{"formula": "hexagonal titanium nitride", "sg": "P-62m, No. 189", "case": "cell parameters taken from TiO", "xc": "PBEsol", "density of states within about 0.2 eV of the Fermi level [states/eV per atom]": 0.802}
{"formula": "hexagonal TiTaAlN", "sg": "P-6m2, No. 187", "xc": "HSE06", "density of states within about 0.2 eV of the Fermi level [states/eV per atom]": 0.321}
{"formula": "SrAgCuGe2", "sg": "I-4m2", "xc": "optPBE-vdW", "density of states within about 0.2 eV of the Fermi level [states/eV per atom]": 0.331}
{"formula": "tetragonal CaRh2TlGe", "sg": "I4mm, No. 107", "case": "under 5 GPa", "xc": "OFR2", "density of states within about 0.2 eV of the Fermi level [states/eV per atom]": 0.393}
{"formula": "rhombohedral Ta2V2W3", "sg": "R-3m, No. 166", "xc": "r2SCAN+D3(BJ)", "density of states within about 0.2 eV of the Fermi level [states/eV per atom]": 0.967}
{"formula": "TaNbWMo", "sg": "F-43m", "xc": "HSE06", "density of states within about 0.2 eV of the Fermi level [states/eV per atom]": 0.607, "mean Fermi velocity [10⁵ m/s]": 7.907}
{"formula": "rhombohedral discandium carbide", "sg": "R-3m, No. 166", "xc": "r2SCAN", "density of states within about 0.2 eV of the Fermi level [states/eV per atom]": 0.619, "mean Fermi velocity [10⁵ m/s]": 1.820, "shear modulus (Hill average) [GPa]": 51.43, "Young's modulus (Hill average) [GPa]": 128.8, "elastic constant C11 [GPa]": 215.3, "elastic constant C12 [GPa]": 58.80}
{"formula": "tetragonal MgTiPt6", "sg": "P4/mmm, No. 123", "xc": "rev-vdW-DF2", "density of states within about 0.2 eV of the Fermi level [states/eV per atom]": 0.654}
{"formula": "Ti2GeO", "sg": "R3m", "xc": "WC", "density of states within about 0.2 eV of the Fermi level [states/eV per atom]": 0.626, "mean Fermi velocity [10⁵ m/s]": 2.662}
{"formula": "tetragonal Ti4GeSi", "sg": "I422, No. 97", "xc": "HSE12", "density of states within about 0.2 eV of the Fermi level [states/eV per atom]": 0.328}
{"formula": "tetragonal LiCuC2", "sg": "P4/mmm, No. 123", "xc": "vdW-DF3-opt2", "density of states within about 0.2 eV of the Fermi level [states/eV per atom]": 0.053}
{"formula": "eta-Hf3N2", "sg": "R-3m, No. 166", "xc": "HSE06", "density of states within about 0.2 eV of the Fermi level [states/eV per atom]": 0.201}